{"formula": "amorphous InGaZnO4", "case": "Ga atom (bonded to 4 O; 3.37 Å from the defect) (the higher in coupling of 2 such) at interstitial H (charge -1; as a hydroxyl; nearest metals Ga at 2.5 Å, Ga at 2.5 Å, Zn at 2.6 Å, Zn at 3.0 Å and In at 3.3 Å)", "xc": "LAK on r2SCAN geometries", "remark": "such values missed their lab check; a learned potential made the glass; it may ionize in a larger cell; metals trap two of the electrons, and in HSE06 such forms are almost never as stable as charge +1; includes a lasting rearrangement of the glass", "gallium-71 quadrupolar coupling C_Q [MHz]": 22.7}